[HISS + transition-state theory with a kT/h prefactor] regular Si-O bond near the interface of HfO2/SiO2 on Si0.75Ge0.25(001) strained to Si, 0.5 Å into the amorphous SiO2 from interface 1, the upper (001) face of Si0.75Ge0.25 against SiO2, total charge 0, reaction: Si-O + H2O → Si-OH + H-O (remark: one path at one site in one model; may include a change elsewhere in the stack; the end differs between HSE06 and r2SCAN; not checked against measurements): log10 of the ZPE-corrected reverse rate constant in s⁻¹ at 125 °C = -0.7, log10 of the ZPE-corrected reverse rate constant in s⁻¹ at 400 °C = 5.1
[rev-vdW-DF2] the reaction CH3F* → CH3* + F* on Al/Ni-terminated NiAl(110) (remark: not checked against measurements): reaction energy at infinite separation of the adsorbed species = -1.08 eV
[optB88-vdW//rev-vdW-DF2] SiH4(ads) → SiH3(ads) + H(ads) on Ru(0001) at a Si precoverage of 11.8 nm⁻², 1.02 nm² cell (remark: the same calculation in rev-vdW-DF2 missed its lab check on clean surfaces' barriers; the surface itself rearranges; the layer rearranges into a lower form than its reference; the layer has a lower arrangement that the search missed): Ea of the reverse step, with the products adsorbed apart as the reference = 1.70 eV
[r²SCAN] hexagonal lanthanum oxide, tin hopping between interstitial positions, path: the lowest for long-range travel within one plane, charge +4 (remark: a rival form or path lies close; not checked against measurements): minimum eigenvalue of ΔPij = Pij(saddle) − ⟨Pij(ground state)⟩, averaged over orientations, P being the elastic dipole tensor (positive for expansion) = 1.0 eV, intermediate principal component of the activation elastic dipole, saddle point minus orientation-averaged ground state (positive if it expands the crystal) = 6.3 eV, max. principal value of the migration dipole tensor, transition state minus orientational average of the ground state (> 0 for expansion) = 10.0 eV
[r²SCAN+rVV10//rev-vdW-DF2] MoO2(ads) → MoO(ads) + O(ads) on Mo(321) at a Si precoverage of 16.2 nm⁻², 1.11 nm² cell (remark: the same calculation in rev-vdW-DF2 missed its lab check on clean surfaces' barriers; the surface itself rearranges; the barrier may be far too high, as the path may not begin at the reactant's lowest pose; the saddle has no imaginary mode on a rigid slab): energy barrier for the surface reaction from the adsorbed initial state = 1.72 eV
[r²SCAN with semicore states] amorphous InGaZnO4, Zn atom (bonded to 4 O at 1.89 to 1.95 Å), defect-free, quenched sample 1 (remark: such values missed their lab check; a learned potential made the glass): QCC C_Q for Zn-67 = -12.1 MHz
[ωB97X-D3(BJ)] gaseous TiCpMe2⁺, singlet, cation of: (cyclopentadienyl)dimethyltitanium: shortest center-to-ligand Ti-C distance = 2.011 Å, largest Ti–C separation between centre and ligand = 2.319 Å, C–Ti–C interatomic angle = 106 °, C–Ti–Cg angle (Cg = Cp ring centroid) = 115 °
[rev-vdW-DF2 with HSE06 band edges] rutile titanium dioxide (space group P42/mnm), zirconium-on-titanium substitution, with the pure elements as reservoirs (remark: not checked against measurements): defect formation energy with EF halfway between the VBM and CBM = -0.63 eV, thermodynamically stable charge state at EF = E_VBM + Eg/2 = 0.00 e
[PBE0-D3(BJ) on r²SCAN+rVV10 geometries] a-Ga2O3, reaction Ga-O + H2O → Ga-OH + H-O of one molecule with one Ga-O bond, at one 1.84 Å bond picked as typical, with the attacked Ga bonded to 5 O, and the leaving O to 3 Ga at angles of 99° and 129° to the bond (remark: barely checked against measurements; a learned potential made the glass; other bonds change too; probably about 0.2 eV too low, to judge by coupled cluster on molecules; the search is unsure in glasses with a metal; includes the molecule's move from another atom, where it may react more easily; the attacked bond doesn't fully break): ΔE‡ relative to the molecule's lowest minimum beside the bond = 1.88 eV
[rev-vdW-DF2] CH3C(CH2)(CH3)NH2 adsorbed on the N/Ti termination of TiN(100): Bader net charge Q_ads = -0.52 e, Δφ on adsorption at 1.07 nm² per adsorbate = -0.14 eV, highest harmonic wavenumber of the adsorbate = 3379 1/cm
[r²SCAN-D4//ωB97X-D3(BJ)] gaseous ZrCpBr3, name: tribromo(cyclopentadienyl)zirconium (remark: not checked against measurements): vertical ionization energy = 9.04 eV, first adiabatic ionization energy = 8.88 eV, EA_vert = 0.83 eV, adiabatic electron affinity (AEA) = 1.32 eV, vertical electron detachment energy of the anion = 1.54 eV
[HSE] O vacancy in a stack of amorphous HfO2 and amorphous SiO2 between TiN(001) electrodes with 1.7 more O per nm², 2.1 Å from the electrode's outer plane at interface 1 (with the amorphous HfO2), at a site bonded to 2 Hf + 1 Ti, 8.6×10¹³ per cm² (remark: one site in one model; the defect moves or rebonds away from this site): Bader electrons gained by the electrode from the defect = 1.22